Compound; System; Functional; Remark; Result
bare Ru(0001); "C atom (in C2H6N; bonded to 3 H and N; C-N 1.45 Å) of the adsorbed product of the step Ta(NMe2)5 → Ta(NMe2)4* + NMe2*, coverage 0.99 per nm²"; r2SCAN ΔSCF on r2SCAN+rVV10 geometries; "its lab check passed, but had no case like this; the product may have lower forms"; carbon 1s electron binding energy below the Fermi level after calibration against a single experimental peak 285.74 eV
am-SiO₂ with a surface OH concentration of 4.1 per nm²; "C atom (in C7H8OSi; bonded to 2 C and Si) of the adsorbed product of the step O-H* + O-SiPh(OMe)2* → (O)2SiPh(OMe)* + MeOH (earlier: SiPh(OMe)3 binds at O-H and loses OMe as MeOH), coverage = 0.69/nm2"; PBEsol ΔSCF on r2SCAN+rVV10 geometries; "its lab check passed, but had no case like this; one small patch, and a learned potential made the glass; the surface is metastable, as it has a lower form; the product may have lower forms"; C 1s XPS peak position on a binding-energy scale zeroed at the adsorbate-free surface's vacuum level and calibrated with one measured line 290.06 eV
hydroxylated α-Al₂O₃(0001) slab carrying 15.3 bridging OH groups per square nanometer of surface; "C atom (in C2H6In; bonded to 3 H and In; one of 2 alike) of the adsorbed product of the step O-H* + InMe3 → O-InMe2* + CH4, coverage = 0.73/nm2"; r2SCAN ΔSCF on r2SCAN+rVV10 geometries; "its lab check passed, but had no case like this; the product may have lower forms"; C 1s XPS peak position on a binding-energy scale zeroed at the adsorbate-free surface's vacuum level and calibrated with one measured line 288.18 eV
(1̄11)-oriented monoclinic HfO₂ after surface hydroxylation (2.3 × 10¹⁴ terminal and 2.3 × 10¹⁴ bridging OH groups/cm²); "C atom (in C12H27HfO3; bonded to 3 H and C; one of 9 alike) of the adsorbed product of the step O-H* + Hf(OtBu)4 → O-Hf(OtBu)3* + tBuOH, coverage = 0.76/nm2"; r2SCAN ΔSCF on r2SCAN+rVV10 geometries; "its lab check passed, but had no case like this; the product may have lower forms"; C 1s XPS peak position on a binding-energy scale zeroed at the adsorbate-free surface's vacuum level and calibrated with one measured line 290.21 eV